Calculated properties

With r2SCAN+rVV10, we obtain for Cd<sub>3</sub>Te<sub>2</sub>S in Cmc2<sub>1</sub>, #36 a modulus of elasticity in shear of 14 GPa and an E of 39 GPa.
With r2SCAN+U, we obtain for olivine MgCoSiO<sub>4</sub> a modulus of elasticity in shear of 70 GPa and an E of 181 GPa.
With r2SCAN+rVV10, we obtain for Ga<sub>2</sub>Te<sub>2</sub>Se in Cc, #9 a modulus of elasticity in shear of 19 GPa and an E of 48 GPa.
Calculations on TmTaGe in P4/nmm, #129 with r2SCAN yield a modulus of elasticity in shear of 62 GPa and an E of 160 GPa.
With r2SCAN+rVV10, we obtain for In4SbTe3 in I4/mmm a modulus of elasticity in shear of 25 GPa and an E of 64 GPa.
Calculations on magnesium boron nitride in P6<sub>3</sub>cm, #185 with r2SCAN yield a modulus of elasticity in shear of 42 GPa and an E of 112 GPa.
Calculations on AcHg2In in Cmcm with r2SCAN+rVV10 yield a modulus of elasticity in shear of 6 GPa and an E of 18 GPa.
With r2SCAN, we obtain for ScTi<sub>2</sub>N in Cmmm, #65 a modulus of elasticity in shear of 74 GPa and an E of 187 GPa.
With r2SCAN, we obtain for Mn<sub>2</sub>Fe<sub>21</sub>B<sub>6</sub> in Fm-3m, #225 a modulus of elasticity in shear of 82 GPa and an E of 211 GPa.
Calculations on ScMgSbTe in P6<sub>3</sub>mc, #186 with r2SCAN+rVV10 yield a modulus of elasticity in shear of 30 GPa and an E of 78 GPa.
Calculations on AuInTe<sub>2</sub> in Ibam, #72 with r2SCAN+rVV10 yield a modulus of elasticity in shear of 13 GPa and an E of 34 GPa.
Calculations on V<sub>5</sub>Al<sub>2</sub>C<sub>3</sub> in R-3m, #166 with r2SCAN yield a modulus of elasticity in shear of 152 GPa and an E of 364 GPa.
With r2SCAN, we obtain for NiIr<sub>3</sub>Si<sub>2</sub> in P2<sub>1</sub>/m, #11 a modulus of elasticity in shear of 98 GPa and an E of 262 GPa.
With r2SCAN, we obtain for CuZn3InS5 in P1 a modulus of elasticity in shear of 32 GPa and an E of 84 GPa.
With r2SCAN+rVV10, we obtain for InSnTe in R-3m, #166 a modulus of elasticity in shear of 15 GPa and an E of 38 GPa.
With r2SCAN, we obtain for Ti<sub>5</sub>Re<sub>4</sub>Cu in P4/mmm, #123 a modulus of elasticity in shear of 72 GPa and an E of 193 GPa.